Calculated properties

formula	space group	functional	ρ [g/cm³]	signed distance to the hull of all other phases (positive above) [meV/atom]	electronic density of states at the Fermi level N(EF) [per eV per atom]
Sr15Cu8MgIr8O48	P1, #1	DFT (PBEsol)	7.12	47	0.17